First-principles data

When the reaction [C5H7O2]* + Hf(MeCp)2Me2 → Me* + [C5H7O2]Hf(MeCp)2Me (Hf(MeCp)2Me2 = dimethylbis(methylcyclopentadienyl)hafnium) at a full inhibitor layer of acetylacetone (enol) (bound by Hacac + NH2* → C5H7O2* + NH3; 3.4 per nm²) on amorphous Si3N4 film surface with NH2 and NH site densities of 4.3 and 4.3 nm⁻², respectively (1.16 nm² periodic slab, gas held at 10 Pa) is calculated with transition-state theory on HSE06-D3(BJ)//r2SCAN+rVV10 (remark: not checked against measurements; from a constrained structure, not a true saddle; its edge-sharing tetrahedra may be unusually reactive; one patch of a glass that a learned potential made; the final products' energy is unknown; the slab has a lower form; with estimated vibrations), the log10 of the net rate per site in s⁻¹ at 150 °C, ignoring competing reactions is -47.4, the log10 of the net rate per site in s⁻¹ at 250 °C, ignoring competing reactions is -39.0 and the log10 of the net rate per site in s⁻¹ at 350 °C, ignoring competing reactions is -33.2.
We ran r2SCAN+rVV10 on Sr:HfO2 in the non-polar Pbcn phase, with Sr on 3.12% of cation sites and compensating V_O on 1.56% of O sites (coherent with the (001) plane of the polar phase at -2% biaxial strain, in its own most stable orientation, one SQS supercell (Hf31SrO63)) and found that its average QTAIM atomic charge of Sr is 1.60 e, its average QTAIM atomic charge of Hf is 2.73 e and its average QTAIM atomic charge of O is -1.37 e.
We ran B3LYP-D4/C-PCM on the first intermediate in the aqueous cleavage of the Si-N bond of Si(OSiH3)3-NHSiH3 (a cluster model of silicon oxynitride) by OH⁻ (3 further explicit waters, etchant at 1 mol/L, associative path; at this point: adduct) and found that its Si-N bond distance (bond to the leaving group) is 1.752 angstrom.
When off-center substitutional Cl at the Ti site in titanium disilicide (TiSi2) in Cmcm, no. 63 is calculated with RPBE + defect scattering theory (remark: not checked against measurements), the orientationally averaged specific residual resistivity (dilute limit) is 94.8 μΩ cm per at.%.
We ran rev-vdW-DF2//r2SCAN+rVV10 on TiCl4 adsorbed on bare amorphous InGaZnO4 (coverage 0.86 per nm², intact) (remark: not checked against measurements; one small patch, and a learned potential made the glass) and found that its ΔE_ads (negative means binding) is -2.57 eV.
When a Sn atom (in Cl3H2HfO3Sn; bonded to 3 O, and to 2 O of the surface) of the adsorbed product of the step Sn-O-H* + HfCl4 → Sn-O-HfCl3* + HCl (earlier: SnCl4 binds at O-H and loses Cl as HCl, then H2O replaces the grafted group's Cl with OH, releasing HCl (three times)) on OH-terminated α-cristobalite SiO2(101) bearing 4.9 single Si–OH groups per square nanometer (surface coverage 0.61 nm⁻²) is calculated with r2SCAN on r2SCAN+rVV10 geometries (remark: the product may have lower forms), the ground-state partial charge on Sn from Bader analysis is 2.50 e, the Bader atomic charge q(Sn) in the core-hole final state, hole charge counted is 2.81 e and the Bader electrons gained by the adsorbate upon core-hole creation (overestimates the charge transfer) is 0.27.
When the W_Nb defect in ferroelectric lithium metaniobate (under the most favourable growth conditions for the dopant, Δμ_W = 0 eV and Δμ_Nb = -2.36 eV relative to the elemental phases) is calculated with r2SCAN with HSE06 band edges (remark: not checked against measurements), the energy of formation for net charge +1 with the electron chemical potential at the VBM is -3.77 eV, the energy of formation for net charge 0 with the electron chemical potential at the VBM is 0.46 eV and the formation energy (E_F = E_g/2) is -1.26 eV.
We ran r²SCAN on the fcc Cu(111) / 1 atomic plane of bcc W(110) / fcc Cu(111) junction (stack listed bottom to top, 9:7:9 surface unit cells, maximum strain 1.7%, twist between close-packed rows of successive crystals 7° then 7°, leads aligned) (remark: an idealized interface) and found that its net Bader charge per unit area of the lower Cu is -2.0 e/nm², its Bader net charge per nm² of interface, W is 4.0 e/nm² and its σ_Bader(Cu, top) is -2.0 e/nm².